* BiTh [R3̄m], uniaxially strained by -2% along [0001]: DFT-PBEsol (remark: doubtful) elastic strain energy 2.551 meV atom⁻¹
* AuCu2GaS4 [I-42m], -1% biaxial strain in the (001) plane: PET-OMat-S (machine-learned potential) elastic strain energy 0.617 meV atom⁻¹, mean in-plane stress σ∥ (positive = tensile) -0.488 GPa
* beta-quartz silica, uniaxially strained by -1.6% along [0001]: optB88-vdW elastic strain energy 0.999 meV atom⁻¹, stress along the uniaxial loading direction (positive for tension) -1.452 GPa
* Nb2SeS [Cm], +2% biaxial strain in the (001) plane, other dimensions held: PET-MAD-S 1.6 (machine-learned potential) elastic strain energy 12.88 meV atom⁻¹, mean in-plane stress σ∥ (positive = tensile) 5.828 GPa
* Au₂V [Cmcm], uniaxially strained by -4.5% along [100]: PET-OMat-S (machine-learned potential) (remark: doubtful) elastic strain energy 20.17 meV atom⁻¹, stress along the uniaxial loading direction (positive for tension) -9.439 GPa
* La2AgAs2O [C2/m], +1.6% uniaxial strain along [001], other dimensions held: DFT-PBEsol elastic strain energy 1.595 meV atom⁻¹, stress along the uniaxial loading direction (positive for tension) 1.558 GPa
* Al₂InN₄Sc [P3m1], uniaxially strained by -2% along [0001]: PET-OMat-S (machine-learned potential) elastic strain energy 3.467 meV atom⁻¹, stress along the uniaxial loading direction (positive for tension) -4.077 GPa
* BaO₆Rh₂Sr [P3m1], +3.6% (0001) biaxial strain, out-of-plane dimension fixed: PET-OMat-S (machine-learned potential) elastic strain energy 14.61 meV atom⁻¹, mean in-plane stress σ∥ (positive = tensile) 3.941 GPa
* AgPdTi₈Zn₂ [I4/mmm], uniaxially strained by +0.5% along [001]: PET-MAD-S 1.6 (machine-learned potential) (remark: doubtful: it relaxed to a cell whose proportions differ from the given one's by over 8%) elastic strain energy 0.099 meV atom⁻¹, stress along the uniaxial loading direction (positive for tension) 0.257 GPa
* CoFeTaTi [F4̄3m], -3% (001) biaxial strain, out-of-plane dimension fixed: EAM (force field) elastic strain energy 27.99 meV atom⁻¹, mean in-plane stress σ∥ (positive = tensile) -11.58 GPa
* Sb₃ScSe₆ [R3̄m], +1% (0001) biaxial strain, out-of-plane dimension fixed: rev-vdW-DF2 elastic strain energy 1.706 meV atom⁻¹, mean in-plane stress σ∥ (positive = tensile) 1.063 GPa
* AgBiBr₆Rb₂ [Fm3̄m], uniaxially strained by -1% along [111]: PET-OMat-S (machine-learned potential) elastic strain energy 0.193 meV atom⁻¹, stress along the uniaxial loading direction (positive for tension) -0.166 GPa
* scheelite-type rubidium perrhenate, ε_biax = +3% in the (100) plane: DFT-PBEsol elastic strain energy 2.762 meV atom⁻¹, mean in-plane stress σ∥ (positive = tensile) 0.763 GPa
* La₂PdPtY₃ [P1̄], ε_biax = +1.5% in the (001) plane: PET-OMat-S (machine-learned potential) elastic strain energy 3.004 meV atom⁻¹, mean in-plane stress σ∥ (positive = tensile) 1.094 GPa
* AgCo₂In₄Ti₄ [P2/m], ε_biax = +1.2% in the (001) plane: DFT-PBEsol elastic strain energy 2.661 meV atom⁻¹, mean in-plane stress σ∥ (positive = tensile) 2.059 GPa
* Al₂Te₃ (aluminum telluride) [I4₁md], ε = +3.6% along [110], all other strain components zero: CHGNet 0.3.0+D3(BJ) (machine-learned potential) elastic strain energy 3.295 meV atom⁻¹, stress along the uniaxial loading direction (positive for tension) 0.948 GPa
* W3Si2 [P4/mbm], -1% biaxial strain in the (001) plane: r2SCAN+SOC elastic strain energy 3.183 meV atom⁻¹, mean in-plane stress σ∥ (positive = tensile) -3.613 GPa
* WMo3S6Se2 [Imm2], +5.4% shear strain between [001] and [100]: SevenNet-0+D3(BJ) (machine-learned potential) elastic strain energy 7.229 meV atom⁻¹, shear stress 2.418 GPa
* Mn2Co2Al7 [C2/m], +1% biaxial strain in the (001) plane: DFT-PBEsol elastic strain energy 2.282 meV atom⁻¹, mean in-plane stress σ∥ (positive = tensile) 2.712 GPa
* As₂CaNi₂ [P4/nmm], -4.5% (001) biaxial strain, out-of-plane dimension fixed: PET-OMAD-S (machine-learned potential) elastic strain energy 50.03 meV atom⁻¹, mean in-plane stress σ∥ (positive = tensile) -12.45 GPa
* CdPb₃SSe₃ [P4mm], +1% (001) biaxial strain, out-of-plane dimension fixed: DFT-PBEsol elastic strain energy 2.157 meV atom⁻¹, mean in-plane stress σ∥ (positive = tensile) 1.418 GPa
* CuLi₁₄MnO₉ [P3], ε_biax = +3% in the (0001) plane: SevenNet-0 (machine-learned potential) elastic strain energy 5.826 meV atom⁻¹, mean in-plane stress σ∥ (positive = tensile) 3.218 GPa
* PdPt₄ [C2/m], uniaxially strained by +1% along [010]: SevenNet-l3i5 (machine-learned potential) elastic strain energy 0.757 meV atom⁻¹, stress along the uniaxial loading direction (positive for tension) 1.507 GPa
* CoFe₂Ni [P4/mmm], ε_biax = -1.5% in the (110) plane: DFT-PBEsol (remark: doubtful) elastic strain energy 6.605 meV atom⁻¹